We ran ωB97M-V/C-PCM//B3LYP-D4 on aqueous Si–Si hydrolysis of the silicon model cluster SiH2F–SiH3 (associative pathway in pure water, 3 extra explicit H2O) (remark: this method missed its lab check; the vibrations don't confirm a saddle) and found that its free energy of the second transition state (Si–Si bond breaking) with respect to the isolated reactants at 25 °C is 102.8 kJ mol⁻¹.

When Ta at the Σ5 (210)[001] symmetric tilt grain boundary in fcc Rh (on Rh sites, solute coverage 1.24 atoms/nm²) is calculated with LAK + Landauer transport (remark: the same calculation in r2SCAN missed its lab check on pure metals' clean boundaries; may not be converged), the added area-specific resistance vs. the undoped boundary is 0.060 fΩ m², the RA product is 0.362 fΩ m², the mean electron reflection probability is 46.2 % and the Landauer conductance per unit area is 1.278 ×10¹⁵ S/m².

When HNEtMe adsorbed on bare Ru(0001) (coverage 0.99 per nm², intact) is calculated with r2SCAN+rVV10, the net Bader charge of the adsorbate is 0.09 e and the ΔΦ is -1.23 eV.

When a Ga atom (bonded to 4 O at 1.85 to 1.89 Å) in InGaZnO4 in the amorphous state (quenched sample no. 1, free of defects) is calculated with LAK on r2SCAN geometries (remark: such values missed their lab check; a learned potential made the glass), the gallium-71 quadrupolar coupling C_Q is 12.7 MHz.

We ran r2SCAN+rVV10 on the etch step *Re + *Br → ReBr(g) (the Re is an adatom, and takes Br from the terrace) on (0001) surface of rhenium carrying 1.0 Br per nm² on the terrace (in-plane supercell area: 1.05 nm2) (remark: the open-shell product is less sure) and found that its ΔZPE of reaction with the products at infinite separation is -0.03 eV.

We ran HSE06 on HSE06+D3(BJ) geometries on a Sn atom (bonded to 4 O at 2.07 to 2.15 Å and 1 Al at 2.66 Å; 2.0 Å into the SnO from the interface) in a stack of amorphous Al2O3 film on SnO(001) (remark: one small model of the interface) and found that its IAO atomic charge of tin in the electronic ground state is 1.15 e.

We ran LDA on monoclinic ZrO2, space group P21/c, with In on 3.12% and Nb on 3.12% of cation sites (cell and ions relaxed to zero stress, single Zr30InNbO64 SQS cell) (remark: not checked against measurements) and found that its mean high-frequency relative permittivity is 5.34.

We ran ωB97M-V/SMD//B3LYP-D4 with 12 explicit outer waters on [Si(C3H2O4)(OH)3]⁻ dissolved in water (trigonal bipyramidal, singlet, ligand bound by 2 carboxyl O; ligand, in any protonation state: malonate) and found that its total intrinsic atomic orbital (IAO) charge on the outer waters is -0.21 e.

When the coherent twin boundary with (111) as the twin plane in cubic PdCu3 (space group Pm-3m, No. 221) is calculated with LDA on r2SCAN geometries (remark: not checked against measurements), the planar fault energy is -12.0 mJ/m².

When the reaction [C4H7O2]* + Ru(tmm)(CO)3 → [C4H7O2]Ru(tmm)(CO)2* + CO (Ru(tmm)(CO)3 = tricarbonyl(trimethylenemethane)ruthenium) at a full inhibitor layer of butanoic acid (bound by nPrCOOH + OH* → C4H7O2* + H2O; 3.4 per nm²), less one molecule per cell, on a-SiO2 with a surface OH coverage of 4.1 per nm² (1.45 nm² periodic slab model) is calculated with ωB97M-V//r2SCAN+rVV10 (remark: not checked against measurements; one patch of a glass that a learned potential made; the separated products may be too high; the slab has a lower form), the reaction energy to the fully separated products, referenced to the separated reactants is 0.65 eV.

We ran ωB97M-V//ωB97X-D3(BJ) on the oxidative addition reaction [Ir(cod)(acac)] + SiH4 → [IrH(SiH3)(cod)(acac)] in the gas phase (acac: acetylacetonate, cod: 1,5-cyclooctadiene) (remark: this method missed its lab check on transition metals' reaction enthalpies) and found that its heat of reaction ΔH at 298 K is -40.6 kJ mol⁻¹, its Gibbs free energy of reaction at 100 °C and 1 bar is 12.0 kJ mol⁻¹, its Gibbs free energy of reaction at 200 °C and 1 bar is 26.6 kJ mol⁻¹, its Gibbs free energy of reaction at 300 °C and 1 bar is 41.1 kJ mol⁻¹ and its Gibbs free energy of reaction at 400 °C and 1 bar is 55.4 kJ mol⁻¹.

We ran rev-vdW-DF2 on Al(CH3)3 adsorbed on Al-terminated θ-CuAl2(001) precovered with 15.7 Al per nm² (periodic surface cell of 1.46 square nanometres) (remark: this method missed its lab check on clean surfaces; the surface itself rearranges; an adsorbed state may be short-lived) and found that its binding energy to the surface (negative if bound) is -0.92 eV and its E_ads − E_ads(clean surface), positive if weaker is 0.07 eV.

When a freestanding 0.88 nm thick membrane with (110) surface orientation, made of cubic Cu (space group Fm-3m, No. 225) (number of atomic layers N = 7) is calculated with RPBE on rescaled r2SCAN geometries (remark: not checked against measurements), the energy per atom relative to the bulk crystal at 0 K is 0.219 eV atom⁻¹ and the excess energy normalized by the nominal surface area at 0 K is 1.29 J/m^2.

We ran PBEsol on r2SCAN geometries on an extra Rh atom in amorphous Ti47N33O20 (relaxed from the largest voids, mean over sites) (remark: the same calculation in r2SCAN missed its lab check; a learned potential made the glass; the glass settled further at some sites; some hops end in hardly any well; single hops understate the barrier to diffusion) and found that its energy barrier of the most facile single hop is 1.21 eV and its E_sol(TS) of the lowest-barrier hop, ref. bulk Rh is 2.12 eV.

We ran r2SCAN on an O atom (neighbours Ga at 1.81 Å (which has 3 O), In at 2.09 Å (6 O), In at 2.09 Å (5 O); 2.91 Å from the defect) at an O vacancy (charge +1; the missing O was bonded to 1 In, 1 Ga and 1 Zn; nearest metals Ga at 1.9 Å, In at 2.1 Å, Zn at 2.1 Å, Zn at 3.4 Å and Ga at 3.5 Å) in a-InGaZnO (In:Ga:Zn = 1:2:1) (remark: not checked against measurements; a learned potential made the glass; this form is never the stable one in HSE06) and found that its ¹⁷O a_iso is -29.8 MHz, its ¹⁷O hyperfine principal value (smallest in magnitude) is -22.3 MHz, its intermediate-magnitude principal component of the oxygen-17 hyperfine interaction is -22.5 MHz and its ¹⁷O hyperfine coupling A_zz (largest-magnitude principal value) is -44.7 MHz.

When polar orthorhombic HfO2 doped with 50% Zr (cation-site basis), dopant-ordered by filling adjacent cation planes perpendicular to the Pca2_1 c axis in turn (Hf16Zr16O64 supercell, cell shape and volume relaxed to zero stress) is calculated with r2SCAN+rVV10, the average transverse effective charge Z*_T of Zr is 5.33 e, the average transverse effective charge Z*_T of Hf is 5.25 e and the average transverse effective charge Z*_T of O is -2.65 e.

When F-precovered Mo(110) (10.7 F per nm²) with adsorbed NH3 (periodic surface cell of 1.12 square nanometres) is calculated with RPBE//rev-vdW-DF2 (remark: the same calculation in rev-vdW-DF2 missed its lab check on clean surfaces; the layer has a lower arrangement that the search missed), the binding energy to the surface (negative if bound) is -0.74 eV and the E_ads − E_ads(clean surface), positive if weaker is -0.07 eV.

When the initial uptake of trimethylaluminium after the inhibitor (dimethylamino)trimethylsilane (100 Pa; a layer with a one-molecule gap in each cell wherever it stays) on Cu(111) (clean) vs. a-SiO2 (4.1 OH nm⁻²) (p_precursor = 10 Pa) is calculated with transition-state theory on rev-vdW-DF2//r2SCAN+rVV10 (no better than guessing on published processes) (remark: this method missed its lab check on sticking probabilities; first steps on ideal surfaces, not a film's selectivity; one patch of a glass that a learned potential made; the limits are for a further step that takes 1 s or no time; the slab has a lower form; this approach missed its lab check on selectivity; uptake on Cu(111) may be too high; uptake on SiO2 is rough), the lower estimate of log10 of the relative uptake rate, Cu(111) vs. SiO2, at T = 150 °C is -2.4, the lower estimate of log10 of the relative uptake rate, Cu(111) vs. SiO2, at T = 250 °C is -1.7, the upper limit of log10 of the uptake rate on Cu(111) over that on SiO2 at 150 °C is 5.2 and the upper limit of log10 of the uptake rate on Cu(111) over that on SiO2 at 250 °C is 5.2.

When the etch step (*N)3Si(NH2) + HF(g) + HF(g) → (*N)2SiF(NH2) + *NH + HF(g) (HF breaking the Si-N back bond, with a second HF as the proton's relay) on amorphous Si3N4 with 4.3 NH2 and 4.3 NH per nm² (Si site, starting Si-N bonds (Å): 1.73, 1.73, 1.79, 1.79, cell 1.16 nm²) is calculated with transition-state theory on ωB97M-V//r2SCAN+rVV10 (remark: r2SCAN+rVV10 missed its lab check on barriers; a higher saddle may lie on the way; its edge-sharing tetrahedra may be unusually reactive; one patch of a glass that a learned potential made; one site of one small amorphous model; the saddle may be that of another motion; the surface is metastable, as it has a lower form), the log10 of the rate constant (s⁻¹) from the adsorbed state at 25 °C is 0.1, the log10 of the rate constant (s⁻¹) from the adsorbed state at 250 °C is 5.4 and the log10 of the rate constant (s⁻¹) from the adsorbed state at 600 °C is 8.3.

We ran r2SCAN+rVV10 on cerium-doped HfO2 in the monoclinic P21/c structure (12.5% of cation sites, layer-by-layer filling of adjoining cation planes perpendicular to the ferroelectric phase's a axis) (Hf28Ce4O64 supercell, cell shape and volume relaxed to zero stress) (remark: not checked against measurements) and found that its mean high-frequency relative permittivity is 4.87.

When the gas-phase dissociative electron attachment e⁻ + PF3 → PF2 + F⁻ is calculated with B2GP-PLYP-D3(BJ)//ωB97X-D3(BJ) (remark: not checked against measurements), the thermochemical reaction threshold ΔE(0 K) is 2.17 eV.

We ran HSE06 on a vacancy of C in C (space group Fd-3m) (in its lowest form at each charge) (remark: the spin is unsure) and found that its Fermi level above E_V at which the stable charge state changes between 0 and -1, for a hydrostatic volume change of -1.5% is 2.242 eV, its Fermi level above E_V at which the stable charge state changes between 0 and -1, for a hydrostatic volume change of +1.5% is 2.255 eV, its E_v-referenced 0/-1 charge-state transition energy at -2% biaxial strain in the (001) plane, most favourable orientation is 2.232 eV, its E_v-referenced 0/-1 charge-state transition energy at +2% biaxial strain in the (001) plane, most favourable orientation is 2.144 eV, its Fermi level above E_V at which the stable charge state changes between 0 and -1, for the lowest-energy defect orientation at -1% strain under uniaxial stress along [110] is 2.219 eV and its Fermi level above E_V at which the stable charge state changes between 0 and -1, for the lowest-energy defect orientation at +1% strain under uniaxial stress along [110] is 2.224 eV.

We ran B2GP-PLYP-D3(BJ)//ωB97X-D3(BJ) on the gas-phase dissociative ionization e⁻ + SiMe2(NHSiMe3) → SiMe2 + NHSiMe3⁺ (rearranged) + 2 e⁻ (remark: not checked against measurements) and found that its thermochemical reaction threshold ΔE(0 K) is 9.39 eV.

We ran r2SCAN on near-interface V_N, SiO2 on the polar faces of GaN (3.9 Å into the GaN from interface 1, the Ga face, (0001), of GaN against SiO2, at a site bonded to 4 Ga, Fermi level at the VBM of GaN, against N2 molecules) (remark: one site in one model; not checked against measurements) and found that its E_form(q = +2) is 1.88 eV, its E_form(q = +1) is 1.84 eV, its E_form(q = 0) is 4.07 eV and its E_form(q = -1) is 6.44 eV.